[r²SCAN] N2PSZr4 (space group P-6m2, no. 187): unscreened intraband plasma energy = 4.44 eV, smallest principal Drude plasma energy ħω_p = 3.33 eV, lowest-energy plasmon = 20.09 eV, LSPR quality factor −ε′/ε″ (λ = 633 nm) = 0.12, solar absorptivity of the opaque material = 43 %, luminous transmittance of a 10 nm thick film = 26 %
[r²SCAN] YTiS3 (space group Pnma): shear modulus = 42.9 GPa, E-modulus = 110 GPa, Poisson's ratio ν = 0.29, crystal density = 3.90 g/cc, bulk modulus = 84.9 GPa, universal anisotropic index = 0.54
[r²SCAN] In2Ni9Sm (space group P4/mbm, no. 127) (remark: metallic, and in good metals electrons carry most of the heat): B/G = 2.25, longitudinal elastic wave velocity (vl) = 5.14 km s⁻¹, shear sound velocity = 2.72 km s⁻¹, average sound speed v_avg = 3.04 km s⁻¹, ΘD = 380 K, theoretical minimum κL = 1.0 W/mK
[r²SCAN] Bi2Pd7Y (space group I4/mmm, no. 139): DOS at EF = 0.27 per eV per atom
[r²SCAN] Ca2S3Sn (space group P-3m1, no. 164): effective hole mass parallel to the ab plane = 0.79 m0, hole effective mass along [001] = 0.35 m0
[r²SCAN] F3NbO2Rb2 (space group Pnma, no. 62): me* = 1.50 m0
[r²SCAN] FeOsZn (space group P4/nmm): mean atomic volume = 13.4 Å3/atom
[r2SCAN+U] CaNiO3 (space group P63mc, no. 186): effective hole mass parallel to the ab plane = 1.3 m0, hole effective mass along [001] = 3.1 m0
[r²SCAN] AlNi3Ti2 (space group Cmmm, no. 65): Drude plasma frequency = 3.63 eV, Fermi velocity vF (rms) = 3.26 ×10⁵ m/s, ρ·λ = 13.4 ×10⁻¹⁶ Ω m², min. plasma freq. = 2.46 eV, maximum plasma frequency = 4.92 eV, ρ0λ along the best axis = 8.09 ×10⁻¹⁶ Ω m²
[r2SCAN+U] CrFe2Mn3O24P6 (space group P1, no. 1): magnetic moment = 0.36 Bohr magnetons per atom
[r²SCAN] CuNi3Sn4Y2 (space group P-4m2, no. 115): crystal density = 7.68 g/cc
[r²SCAN] VRuRh (space group P63/mmc): optical absorption per unit volume of a small spherical particle in water between 400 and 700 nm = 5.4 μm²/μm³, optical absorption per unit volume of a small spherical particle in water between 700 and 1350 nm = 1.8 μm²/μm³
[r²SCAN] In3MgRh3 (space group R-3m, no. 166): E_form = -0.53 eV per atom
[HSE] Tm6ReO12 (space group R-3) (remark: 4f levels left out): calculated electronic band gap = 1.63 eV
[r2SCAN+rVV10] FrKSb3 (space group Fmmm): calculated E_gap with SO coupling = 0.00 eV
[r2SCAN shifted to the HSE06 gap] AtF2K (space group R-3m, no. 166): RI (long-wavelength limit) = 1.65, electronic dielectric constant = 2.72, refractive index n (λ = 589 nm) = 1.68, optical birefringence (λ → ∞) = 0.163, Δn at 589 nm = 0.173, photon energy hν at the 1 per micron onset of direct absorption = 4.95 eV